Sc2TaB6 (P6/mmm, hexagonal); DFT (r2SCAN); reflectance (450 nm): 48 %; reflectance (550 nm): 47 %; reflectance (633 nm): 46 %; reflectance (650 nm): 45 %
Sr2MgAu4In3 (P-4m2, tetragonal); DFT (r2SCAN); reflectance (450 nm): 64 %; reflectance (550 nm): 67 %; reflectance (633 nm): 71 %; reflectance (650 nm): 72 %